{"formula": "Li3NdOSe2", "sg": "#129", "xc": "r2SCAN+rVV10", "energy of formation [eV/atom]": -2.10}
{"formula": "(001) AgIn2Zr5 surface", "sg": "#65", "xc": "r²SCAN", "surface energy [J/m2]": 1.55}